Calculated properties

CH₃O(ads) on Ru(0001) at a preadsorbed dmpd coverage of 1.3 nm⁻², 1.59 nm² cell, dmpd: 2,4-dimethylpentadienyl by rev-vdW-DF2 -> q_Bader(ads) -0.50 e, work-function difference between the surface with and without the adsorbate -0.24 eV, highest adsorbate normal-mode frequency (harmonic approximation) 2992 cm-1
Ir(100) with adsorbed cyclo-CCCH₂CHCCCHCH by rev-vdW-DF2 -> q_Bader(ads) -0.66 e, adsorption-induced work function change at a coverage of one adsorbate per 1.19 nm² -1.01 eV, highest adsorbate normal-mode frequency (harmonic approximation) 3062 cm-1
CHOH adsorbed on Mo(110) with an I precoverage of 5.3 nm⁻², surface cell area 1.12 nm² by rev-vdW-DF2 -> q_Bader(ads) -0.75 e, work-function difference between the surface with and without the adsorbate -0.08 eV, highest adsorbate normal-mode frequency (harmonic approximation) 3445 cm-1